First-principles data

crystal, space group, method, result
Pr₄Bi₂O, "I4/mmm, #139", r2SCAN+rVV10, shear modulus G 32 GPa; Young's modulus E 84 GPa
full-Heusler Co₂HfSi, -, r2SCAN meta-GGA, maximum local magnetic moment 1.18 Bohr magnetons; magnetic polarization J 0.45 T; absolute spin polarisation at the Fermi level 100 %; energetic preference for ferromagnetism over the lowest-lying alternative ordering 146 meV per magnetic atom